Simulation summary

triclinic CoPtRuV [P-1, no. 2]; DFT (LDA); calculated band gap: 0.00 eV
CaMo2O4 [I41/amd], +2.4% uniaxial strain along [100]; SOGGA11; calculated band gap: 0.00 eV